According to DFT-HSE06, the (001) face of RbSbS<sub>2</sub> (P-1) (11.5 Å slab) has an E<sub>vac</sub> − E<sub>CBM</sub> of 2.5 eV.

At the MS0 level, the (110) face of BaSrTe<sub>2</sub> (P4/mmm) (10.2 Å slab) shows an E<sub>vac</sub> − E<sub>CBM</sub> of 2.2 eV.

At the DFT-r2SCAN level, the (110) surface of Cs2InCrI6 (Fm-3m) (8.3 Å film) (remark: not the ground state) shows an E<sub>vac</sub> − E<sub>CBM</sub> of 4.6 eV.

According to DFT (LDA), the (100) surface of LiSbS (P21/m) (8.8 Å film) has an E<sub>vac</sub> − E<sub>CBM</sub> of 4.2 eV.

According to DFT (LDA), the (100) face of BaCuSeF (P4/nmm) (6.2 Å slab) has an E<sub>vac</sub> − E<sub>CBM</sub> of 2.2 eV.

At the HISS level, the (100) face of ZrTiAs<sub>2</sub>Te<sub>2</sub> (Imm2) (3.6 Å slab) shows an E<sub>vac</sub> − E<sub>CBM</sub> of 4.3 eV.

At the WC level, the (100) face of Rb<sub>2</sub>KTcO<sub>4</sub> (I-4) (6.3 Å slab) shows an E<sub>vac</sub> − E<sub>CBM</sub> of 1.8 eV.

According to DFT-HSE06, the (101) face of Cu<sub>2</sub>ZnI<sub>4</sub> (I-42m) (5.3 Å slab) has an E<sub>vac</sub> − E<sub>CBM</sub> of 2.6 eV.

According to DFT-PBEsol, the (001) face of ScSe<sub>2</sub> (C2/m) (10.4 Å slab) has an E<sub>vac</sub> − E<sub>CBM</sub> of 4.3 eV.

According to r2SCAN+SOC, the (110) surface of BaSnNb2O8 (C2/m) (10.0 Å film) has an E<sub>vac</sub> − E<sub>CBM</sub> of 2.5 eV.

At the DFT-PBEsol level, the (101) face of Cs<sub>2</sub>PoCl<sub>2</sub>Br<sub>4</sub> (I4/mmm) (18.8 Å slab) shows an E<sub>vac</sub> − E<sub>CBM</sub> of 3.7 eV.

According to sX-LDA, the (001) face of GeSi<sub>5</sub> (P2/c) (4.1 Å film with H-terminated surfaces) has an E<sub>vac</sub> − E<sub>CBM</sub> of 3.0 eV.

At the rVV10 level, a sheet of H4NI (P4/nmm) (1 layer) shows an E<sub>vac</sub> − E<sub>CBM</sub> of 2.5 eV.

According to DFT-r2SCAN, the (110) face of K<sub>3</sub>CrH<sub>6</sub> (Fm-3m) (5.9 Å slab) has an E<sub>vac</sub> − E<sub>CBM</sub> of 1.0 eV.

At the DFT-r2SCAN level, the (010) surface of Cu2ZnSiS3Te (Cm) (11.3 Å film) shows an E<sub>vac</sub> − E<sub>CBM</sub> of 3.9 eV.

At the HSE12s level, the (100) face of Ga<sub>2</sub>BN<sub>3</sub> (Imm2) (5.9 Å slab) shows an E<sub>vac</sub> − E<sub>CBM</sub> of 3.0 eV.